Computed values

Calculations on LaHBr2 (P63/mmc, #194) with r²SCAN+D3(BJ) yield a calculated E_g^dir of 4.224 eV.
With GAM, we obtain for Zn2Y2Cu2As3P (Cm, #8) a lowest zone-centre optic mode frequency (negative when imaginary) of 41.27 cm⁻¹.
With PET-MAD-S 1.6+D3(BJ) (machine-learned potential), we obtain for Ba4SSe3 (Pmmm) a mean atomic volume of 35.1 Å³/atom.
With SevenNet-l3i5+D3(BJ) (machine-learned potential), we obtain for Sn3S2Se4 (P3m1, #156) (+1% uniaxial strain along [0001], other dimensions held) a lowest zone-centre optic mode frequency (negative when imaginary) of 18.82 cm⁻¹.
With DFT (r2SCAN), we obtain for V8Au (I4/mmm, #139) (-2% biaxial strain in the (001) plane) a perpendicular strain ε_⊥ along the (001) normal of 2.241 %.
Calculations on Ti3Pt2Si (P4/mmm) with DFT (LDA) yield a lowest zone-centre optic mode frequency (negative when imaginary) of 69.39 cm⁻¹.
Calculations on ordered Ba0.25Ca0.75Se (Pm-3m, #221) with DFT (PBEsol) yield an aggregate compressional wave velocity V_P of 4.558 km/s, a polycrystalline transverse sound velocity of 2.651 km/s and a Debye temperature from elastic constants of 287.3 K.
Calculations on Cu4ZrTe4 (I-42m) with PET-OMAD-S (machine-learned potential) (remark: without LO-TO splitting) yield an ω_max(Γ) of 248 cm⁻¹.
Measurements on unstrained ZnO (wurtzite, P63mc) find a band gap of 3.37 eV. With MS0, we obtain for ZnO (P63mc, #186) (+0.5% biaxial strain in the (11-20) plane) a calculated E_g^dir of 0.925 eV.
With DFT (LDA), we obtain for InTaSe4 (P2/c, #13) a near-Fermi-level density of states (DOS, window half-width ≈ 0.4 eV) of 0.246 states/eV per atom.
Calculations on YMgZnAl (F-43m, #216) (at 1.5 GPa) with DFT (r2SCAN) yield a lowest zone-centre optic mode frequency (negative when imaginary) of 140.0 cm⁻¹.
With SG4, we obtain for PdGe2 (Pnnm) a calculated band-gap energy of 0.00 eV.
Calculations on Ga5NP4 (R3m, #160) with hybrid DFT (HSE06) yield a calculated E_g^dir of 0.308 eV and a m_h* (harmonic average over directions) of 0.227 m_0.
With DFT (PBEsol), we obtain for ZnAl3 (C2/m, #12) (remark: without LO-TO splitting) an ω_max(Γ) of 314 cm⁻¹.
Calculations on Li2AgAsS4 (I-42m, #121) (+1.5% biaxial strain in the (100) plane) with DFT (PBEsol) yield an E(ε) − E(0) of 1.045 meV atom⁻¹ and a ⟨σ_∥⟩ (tension positive) of 0.554 GPa.
Calculations on Sc3Cu2 (I4/mmm, #139) (at 4 GPa) with SOGGA11 yield a calculated band-gap energy of 0.00 eV.
With DFT (PBEsol), we obtain for Ba2SrH3O3Br3 (R3, #146) (+2% uniaxial strain along [11-20]) (remark: without LO-TO splitting) an ω_max(Γ) of 3586 cm⁻¹.
With PET-OMAD-S (machine-learned potential), we obtain for Ca2CN2I2 (C2/m, #12) (remark: without LO-TO splitting) an ω_max(Γ) of 2015 cm⁻¹.
With PET-OMAD-S (machine-learned potential), we obtain for La4Al3PtGe4 (C2) a mean atomic volume of 22.9 Å³/atom.
Calculations on LaFeF6 (Fm-3m, #225) (+1.6% biaxial strain in the (110) plane, other dimensions held) with hybrid DFT (HSE06) (remark: without LO-TO splitting) yield an ω_max(Γ) of 579 cm⁻¹.
Calculations on ordered Cd0.75Hg0.25O (Pm-3m, #221) with DFT (r2SCAN) yield a lowest zone-centre optic mode frequency (negative when imaginary) of 77.65 cm⁻¹.
Calculations on AgSeF6 (Fm-3m) with PET-MAD-S 1.6 (machine-learned potential) yield a Hill shear modulus of 5.80 GPa, a Hill-averaged Young's modulus of 16.68 GPa, an elastic stiffness c11 of 79.11 GPa, an elastic stiffness c12 of 27.06 GPa, an elastic stiffness c44 of 0.53 GPa and an isotropic Poisson ratio (VRH) of 0.437.
Calculations on VPd2Zn (P4/mmm, #123) with WC yield a mean atomic volume of 13.8 Å³/atom.
Calculations on La3RuZn2 (P4/mmm, #123) with DFT (PBEsol) yield a calculated band-gap energy of 0.00 eV.
With PET-OMAD-S (machine-learned potential), we obtain for SrCu2O4 (Pmna, #53) a Hill shear modulus of 31.99 GPa, a Hill-averaged Young's modulus of 83.99 GPa, an isotropic Poisson ratio (VRH) of 0.313, an aggregate compressional wave velocity V_P of 4.911 km/s, a polycrystalline transverse sound velocity of 2.564 km/s and a Debye temperature from elastic constants of 357.9 K.
Calculations on NaSrTlCl6 (P312, #149) with DFT (PBEsol) yield a CBM effective mass of 0.62 m_0.
Calculations on Co2PdPt5 (I4/mmm, #139) (+2.4% uniaxial strain along [001], other dimensions held) with EAM (force field) yield a uniaxial stress (+ tensile, − compressive) of 8.157 GPa.
Calculations on ZrSn2SiO8 (Cmm2, #35) with DFT (PBEsol) yield a long-wavelength index of refraction (isotropic average) of 2.131.
Calculations on Ca2In3GaTe8 (Pm, #6) with optB88-vdW (remark: doubtful: it includes the strain energy of another functional's geometry) yield an enthalpy of formation of -0.67 eV atom⁻¹.
With TPSS, we obtain for Co3Si (Pm-3m, #221) a magnetic moment of 0.77 μB per atom.
With r²SCAN+rVV10, we obtain for InAl4N2P3 (R3m) (+3% biaxial strain in the (10-10) plane) a mean atomic volume of 17.8 Å³/atom.
Calculations on Be2Zn2SeS3 (Cm, #8) with DFT (PBEsol) yield an ε_s of 8.5.